According to r2SCAN+rVV10, Cs2TeSe2S2 (No. 12) has a formation energy of -0.8 eV per atom.